- CsCl-type RhIn, substitutional Si impurity at the In site (SiIn), doped with 12.5% silicon: HISS electronic DOS in a window of about ±0.4 eV centered on the Fermi energy 0.444 states/eV per atom
- Al6 Ge4 Pt1 Y2 (space group R-3m, #166), substitutional As impurity at the Ge site (AsGe) (7-fold site), sublattice concentration 1/16: GGA-PBEsol electronic DOS in a window of about ±0.4 eV centered on the Fermi energy 0.260 states/eV per atom